First-principles data

Task: estimate the BLYP result for PtNi$_{3}$GeSi$_{3}$ (Pm, no. 6).
Answer: E$_{f}$ -0.28 eV atom⁻¹

Q: What does WC give for Hf2ZrSiO8 (Cmmm) (remark: doubtful: it includes the strain energy of another functional's geometry)?
A: The E$_{f}$ is -3.33 eV atom⁻¹.

Q: What does r2SCAN+D3(BJ) give for ordered Sn$_{0.2}$Si$_{0.8}$C (R3m, no. 160)?
A: The E$_{f}$ is -0.04 eV atom⁻¹.

Task: estimate the RPBE result for Zr2WTiSi4 (Pm) (remark: doubtful: it includes the strain energy of another functional's geometry).
Answer: E$_{f}$ -0.57 eV atom⁻¹

Q: What does PBEsol give for Fe$_{2}$SbO$_{5}$ (I4$_{1}$/amd, no. 141)?
A: The E$_{f}$ is -1.08 eV atom⁻¹.

Q: What does LDA give for ordered Sn$_{0.25}$Ge$_{0.75}$ (P$\bar{4}$m2, no. 115)?
A: The E$_{f}$ is 0.05 eV atom⁻¹.

Q: What does LDA give for Zr$_{3}$NiSi$_{4}$ (Pm, no. 6) (remark: doubtful: it includes the strain energy of another functional's geometry)?
A: The E$_{f}$ is -0.73 eV atom⁻¹.

Q: What does PBE+D4 give for AuHg$_{3}$ (P6$_{3}$/mmc, no. 194) (remark: doubtful: it includes the strain energy of another functional's geometry)?
A: The E$_{f}$ is 0.10 eV atom⁻¹.

Task: estimate the MACE-MPA-0 (machine-learned potential) result for CdZn3O4 (Cm).
Answer: E$_{f}$ -1.44 eV atom⁻¹

Task: estimate the PBEsol result for Cd3MgS2Se2 (Cmm2).
Answer: E$_{f}$ -0.76 eV atom⁻¹

Q: What does PBE give for RbPbI$_{2}$Br (Pmmm, no. 47) (relaxed from Pmmm) (remark: doubtful: it includes the strain energy of another functional's geometry)?
A: The E$_{f}$ is -1.14 eV atom⁻¹.

Q: What does PBEsol give for CsRbNaScF$_{6}$ (P4$_{2}$/mmc, no. 131)?
A: The E$_{f}$ is -3.34 eV atom⁻¹.

Q: What does rSCAN give for ZrWO5 (Pm) (remark: doubtful: it includes the strain energy of another functional's geometry)?
A: The E$_{f}$ is -2.83 eV atom⁻¹.

Task: estimate the PET-OMat-S (machine-learned potential) result for In$_{2}$AlSb$_{3}$ (Imm2, no. 44).
Answer: E$_{f}$ -0.12 eV atom⁻¹

Task: estimate the PBEsol result for silicon carbide (Cm, no. 8).
Answer: E$_{f}$ 0.58 eV atom⁻¹
In the lab, SiC (phase not stated) shows a formation enthalpy of -65.3 kJ/mol (298 K).

Task: estimate the PBE result for ordered W$_{0.75}$Mo$_{0.25}$O$_{3}$ (P4/mmm, no. 123) (remark: doubtful: it includes the strain energy of another functional's geometry).
Answer: E$_{f}$ -2.11 eV atom⁻¹